With PBE+D3, we obtain for ordered In0.4Ga0.6As (space group C2, no. 5) an average volume per atom of 26 A^3/atom. With PET-OMat-S (machine-learned potential), we obtain for ordered Cd0.5Hg0.5S0.5Te0.5 (space group P2, no. 3) a lowest zone-center optical phonon frequency (negative if imaginary) of 16.63 cm^-1. Calculations on ordered Sn0.5Ge0.5C3 (space group P-42m, no. 111) with LDA yield an average volume per atom of 9 A^3/atom. With r2SCAN, we obtain for SrAl2PbO6 (space group I-42m, no. 121) (lattice fixed to that of SrAl2TiO6) an average distance from each atom to its closest neighbor of 1.953 Å and a mean distance d_avg of the 4 nearest atoms from the Pb site of 2.184 Å. Calculations on cobalt monoaluminide (space group R-3m, no. 166) (-1% biaxial strain parallel to (0001)) with PBEsol (remark: doubtful) yield a spin polarisation in the vicinity of the Fermi level of -18.08 %. With LDA, we obtain for ordered Ni2Si0.5Ge0.5O4 (space group F-43m, no. 216) (-1.5% biaxial strain parallel to (001)) a net magnetic moment μ of 0.6 μB/atom. Calculations on Pt3PdGeSi3 (space group Pm) (+1% uniaxial strain along [010]) with PBEsol yield an electronic DOS in a window of about ±0.2 eV centered on the Fermi energy of 0.240 states/eV per atom, a strain energy per atom of 0.599 meV/atom and a σ (uniaxial, tension positive) of 1.320 GPa. With HSE06, we obtain for ordered In0.6Al0.4P0.6As0.4 (space group Imm2, no. 44) (lattice fixed to that of Ga3Al2P3As2) a calculated direct gap E_g,dir of 2.162 eV.